Simulation summary

I8BrCl3 (space group P1); HSE06+D3(BJ); energy of mixing from I2Br and I2Cl in the C2 structure: 0.511 meV/atom